Computed values

MgWRu2 in P4/mmm by PBEsol -> volume per atom 14.7 Å^3/atom
ordered W$_{0.4}$Mo$_{0.6}$C in P$\bar{6}$m2 by PBEsol -> elastic modulus C$_{33}$ 936.2 GPa, elastic modulus C$_{44}$ 294.8 GPa, Poisson's ratio ν$_{H}$ in the Hill approximation 0.209, polycrystalline longitudinal elastic wave velocity v$_{l}$ 8.083 km s⁻¹, isotropic aggregate V$_{S}$ 4.903 km s⁻¹, Debye temperature Θ$_{D}$ from the average sound velocity 743.5 K
Hf$_{2}$ZrInC in P4/mmm by LDA -> electronic density of states near the Fermi level (within about 0.2 eV) 0.487 states/eV per atom
ordered Sn$_{0.5}$Ge$_{0.5}$O$_{2}$ in I$\bar{4}$m2, -2.4% biaxial strain in (001), no Poisson relaxation by SG4 -> computed bandgap energy 1.68 eV
Sc$_{3}$PdC in I4/mcm by HSE06 -> electronic density of states near the Fermi level (within about 0.2 eV) 0.721 states/eV per atom
BaCaO2 in P63/mmc by PBEsol -> total (electronic + ionic) dielectric constant 19.9
Cu$_{2}$HgSnSTe$_{3}$ in Cm, P = 1.5 GPa by PET-OMat-S (machine-learned potential) (remark: without LO-TO splitting) -> highest Γ-point phonon frequency 287 cm^-1
CaHf$_{2}$Ir$_{2}$ in I4/mmm, in the CaNb$_{2}$Ir$_{2}$ lattice by r²SCAN -> electronic density of states near the Fermi level (within about 0.2 eV) 0.659 states/eV per atom, direction-averaged ω$_{p}$ 3.931 eV, ω$_{p}$ (basal plane) 3.443 eV, intraband plasma frequency ω$_{p}$ (E ∥ c) 4.760 eV, ρ$_{0λ}$ averaged over transport directions 14.62 10⁻¹⁶ Ω m², ρ$_{0λ}$ within the basal plane 18.08 10⁻¹⁶ Ω m²
Pt$_{2}$NiGa in P4/mmm, sheared by +6.75% between the [001] and [100] axes by optB88-vdW -> electronic density of states near the Fermi level (within about 0.2 eV) 0.857 states/eV per atom, average Fermi velocity 2.774 10⁵ m/s, degree of spin polarisation around E$_{F}$ -15.02 %, maximum site-projected spin moment 0.360 Bohr magnetons, total energy per atom referenced to zero strain 16.75 meV atom⁻¹, shear stress component 5.505 GPa
Cd$_{2}$Mg$_{2}$SeTe$_{3}$ in P3m1, sheared by +4.5% between the [1$\bar{1}$00] and [11$\bar{2}$0] axes by PBEsol (remark: without LO-TO splitting) -> highest Γ-point phonon frequency 269 cm^-1
NaScSe$_{2}$ in I$\bar{4}$2d by HSE06 -> computed minimum direct band gap 3.780 eV
copper aluminum ditelluride (CuAlTe$_{2}$) in I$\bar{4}$2d by WC -> computed minimum direct band gap 1.065 eV; vs expt.: band gap 2.06 eV
Ni$_{2}$PtPd in P4/mmm by HSE06 -> formation energy from the elements -0.29 eV/atom
Cd$_{5}$ZnSeS$_{3}$Te$_{2}$ in Cm, ε$_{biax}$ = -3% in the (010) plane by PBEsol -> volume per atom 26.5 Å^3/atom
TiNiGe in Pnma, -2% [010] uniaxial strain by r²SCAN (remark: without LO-TO splitting) -> highest Γ-point phonon frequency 318 cm^-1
1T-titanium diselenide in P$\bar{3}$m1 by LDA -> electronic density of states near the Fermi level (within about 0.2 eV) 0.336 states/eV per atom, average Fermi velocity 4.472 10⁵ m/s
scheelite-type calcium molybdate in I4$_{1}$/a, +1% biaxial strain in (110), no Poisson relaxation by MACE-MPA-0 (machine-learned potential) -> total energy per atom referenced to zero strain 1.347 meV atom⁻¹, average of the two in-plane principal stresses (tension taken as positive) 1.526 GPa
NiAu$_{3}$In$_{8}$ in Pm$\bar{3}$m by PBEsol (remark: doubtful) -> ΔH$_{mix}$ relative to AuIn$_{2}$ (Fm$\bar{3}$m) and NiIn$_{2}$ (Fm$\bar{3}$m) 3.157 meV atom⁻¹
W$_{2}$Cr$_{3}$Mo in Amm2 by r²SCAN -> electronic density of states near the Fermi level (within about 0.4 eV) 0.627 states/eV per atom, highest phonon frequency at q = 0 for the cell used in the calculation 337.4 cm^-1, ΔH$_{mix}$ relative to WCr$_{2}$ (I4/mmm) and WMo$_{2}$ (I4/mmm) 37.09 meV atom⁻¹
ordered W$_{0.25}$Mo$_{0.75}$N in P3m1 by PBEsol -> bulk elastic modulus 289 GPa
CdIn$_{2}$SiAs$_{2}$P$_{2}$ in Fmm2 by r2SCAN+rVV10 -> hole effective mass m$_{h}$* harmonically averaged over directions 0.216 m0, ΔH$_{mix}$ relative to CdIn$_{2}$SiAs$_{4}$ (I$\bar{4}$2m) and CdIn$_{2}$SiP$_{4}$ (I$\bar{4}$2m) 5.732 meV atom⁻¹
LaIrSb in P6$_{3}$/mmc by PBEsol -> electronic density of states near the Fermi level (within about 0.2 eV) 0.946 states/eV per atom, modulus of rigidity (Hill average) 17.41 GPa, Hill-averaged Young's modulus 49.31 GPa, elastic modulus C$_{11}$ 174.9 GPa, elastic modulus C$_{12}$ 164.7 GPa, elastic modulus C$_{13}$ 73.31 GPa
TiPtSi in F$\bar{4}$3m by PET-MAD-S 1.6 (machine-learned potential) -> volume per atom 16.8 Å^3/atom
AgGaSeTe in I212121, on the lattice of AgAlSeTe by mTASK -> computed bandgap energy 1.38 eV
Hg3Zn3Se5Te in P3m1 by r2SCAN-L -> computed bandgap energy 0.00 eV
Ta2Ti2Ir3Rh in Fmmm by MACE-MPA-0 (machine-learned potential) -> modulus of rigidity (Hill average) 71.28 GPa, Hill-averaged Young's modulus 193.1 GPa, Poisson's ratio ν$_{H}$ in the Hill approximation 0.354, polycrystalline longitudinal elastic wave velocity v$_{l}$ 4.557 km s⁻¹, isotropic aggregate V$_{S}$ 2.165 km s⁻¹, Debye temperature Θ$_{D}$ from the average sound velocity 290.7 K
CaPdGa$_{2}$Ge in I4mm by PBEsol -> lattice parameter a 4.108 angstrom, cell parameter along the c axis 11.16 angstrom, density 6.320 g/cc, mean nearest-neighbor separation 2.607 angstrom
Pd$_{3}$Zn in Pm$\bar{3}$m, ε$_{biax}$ = +0.75% in the (001) plane by PBEsol -> electronic density of states near the Fermi level (within about 0.2 eV) 1.022 states/eV per atom, average Fermi velocity 3.606 10⁵ m/s, total energy per atom referenced to zero strain 0.586 meV atom⁻¹, average of the two in-plane principal stresses (tension taken as positive) 0.781 GPa
AuGaSn in F$\bar{4}$3m by PET-OMAD-S (machine-learned potential) -> elastic modulus C$_{11}$ 84.45 GPa, elastic modulus C$_{12}$ 70.82 GPa, elastic modulus C$_{44}$ -2.37 GPa
MgCdPb$_{2}$N$_{4}$ in I$\bar{4}$ by r²SCAN -> formation energy from the elements 0.28 eV/atom
La$_{2}$TiNbGe$_{2}$ in P$\bar{4}$m2 by HISS -> volume per atom 24.1 Å^3/atom
Cd$_{2}$HgSeTe$_{2}$ in P3m1 by Stillinger-Weber (force field) -> elastic modulus C$_{44}$ 18.31 GPa, Poisson's ratio ν$_{H}$ in the Hill approximation 0.307, polycrystalline longitudinal elastic wave velocity v$_{l}$ 3.317 km s⁻¹, isotropic aggregate V$_{S}$ 1.752 km s⁻¹, Debye temperature Θ$_{D}$ from the average sound velocity 184.1 K